formula, case, theory, remark, binding energy Eb of the yttrium 3d5/2 level with respect to the vacuum level of the surface without adsorbates (calibrated to one measured line) [eV]
hydroxylated (111)-oriented slab of bixbyite Y2O3 with 3.1 bridged OH groups per nm², "surface Y atom (bonded to 6 O, and to O of the adsorbate; 1.5 Å below the adsorbate-free surface's top heavy atom; one of 2 alike) beside reacted HCOOH (split into CHO2 (on Y) and H (on O)), adsorption density 0.52 nm⁻²", PBEsol ΔSCF on r2SCAN+rVV10 geometries, "its lab check passed, but had no case like this; its calibration, in a metal, may not carry over; other products may be lower; less sure for a transition metal in a compound", 160.35